First-principles data

Q: What does r2SCAN meta-GGA give for an In atom (neighbours O at 1.98, 2.06, 2.11 and 2.20 Å; nearest metal Ga at 3.34 Å; 4.55 Å from the defect) at an O vacancy (charge +1; the missing O was bonded to 2 Ga and 2 Zn; nearest metals Ga at 1.7 Å, Ga at 1.9 Å, Zn at 2.5 Å, Zn at 3.3 Å and Zn at 3.7 Å) in amorphous InGaZnO4 of low density (5.24 g/cm³) (remark: not checked against measurements; a learned potential made the glass; this method's Ga and In couplings were 30 to 70% too small in two measured radicals; the isotropic part lacks core polarization; this form is never the stable one in HSE06)?
A: The ¹¹⁵In hyperfine tensor average (Axx + Ayy + Azz)/3 is 78.5 MHz, the ¹¹⁵In HFCC (smallest-magnitude principal component) is 75.7 MHz, the intermediate-magnitude principal value of the ¹¹⁵In hyperfine tensor is 76.4 MHz and the A_max(¹¹⁵In) (hyperfine principal value of largest magnitude) is 83.5 MHz.